K4B5N5F4 (Pc) / GW (G0W0 from r2SCAN) / calculated Eg: 7.10 eV
BaSnBr3F (P21/m) / r2SCAN+rVV10 / calculated smallest valence-to-conduction band separation at the same k-point: 3.41 eV